Simulation summary

DFT-PBEsol gives ZrMnPt (No. 129) (remark: not the ground state) a formation energy of -0.32 eV per atom.
MS0 predicts that BeCdGeS2O2 (C2) has a formation energy of -1.30 eV per atom.
rSCAN predicts that RbPbIrH6 (P3m1) (remark: doubtful: it includes the strain energy of another functional's geometry) has a formation energy of -0.21 eV per atom.
r2SCAN+rVV10 gives Sc2Cd (No. 194) a formation energy of -0.25 eV per atom.